4H-SiC [#186], pair made of a beryllium-for-silicon substitution and a vanadium-for-silicon substitution, 4H polytype, charge -2, spin 1/2, on the hexagonal site of Si and the quasi-cubic site of Si, about Cs symmetry, nucleus: Si with 4 C at 1.87 to 1.91 Å, 3.21 Å from the atom with the most spin, mean of 2 alike
functional: r2SCAN on HSE06 geometries
remark: the isotropic part lacks core polarization
Fermi-contact hyperfine coupling a for silicon-29: -30.2 MHz
²⁹Si anisotropic hyperfine parameter b (with A∥ = a + 2b): -1.51 MHz

beta-Si3N4, pair made of an oxygen-for-nitrogen substitution and a silicon-on-nitrogen antisite (ON–SiN), charge -1, spin 1/2, on the N site with 3 Si at a mean 1.74 Å and the N site with 3 Si at a mean 1.74 Å, about C1 symmetry, nucleus: Si with 3 N at 1.75 to 1.76 Å and 1 Si at 2.19 Å, 2.86 Å from the atom with the most spin
functional: HSE06
remark: the isotropic part lacks core polarization
Fermi-contact hyperfine coupling a for silicon-29: -34.7 MHz
²⁹Si anisotropic hyperfine parameter b (with A∥ = a + 2b): -2.80 MHz

diamond cubic Si [Fd-3m], Ga on Si's site next to Se on Si's site, charge 0, spin 1/2, about C3v symmetry, nucleus: Si with 4 Si at 2.36 Å, 5.84 Å from the atom with the most spin, mean of 3 alike
functional: PBEsol on HSE06 geometries
remark: probably depends on the cell's size; the isotropic part lacks core polarization
Fermi-contact hyperfine coupling a for silicon-29: -18.6 MHz
²⁹Si anisotropic hyperfine parameter b (with A∥ = a + 2b): -0.25 MHz

α-quartz SiO2 [#154], pair made of a magnesium-for-silicon substitution and lithium in an interstitial position (Mg_Si–Li_i), charge 0, spin 1/2, about C1 symmetry, nucleus: Si with 4 O at 1.60 to 1.63 Å, 3.32 Å from the atom with the most spin
functional: PBEsol on HSE06 geometries
remark: the isotropic part lacks core polarization
Fermi-contact hyperfine coupling a for silicon-29: 0.98 MHz
²⁹Si anisotropic hyperfine parameter b (with A∥ = a + 2b): -0.35 MHz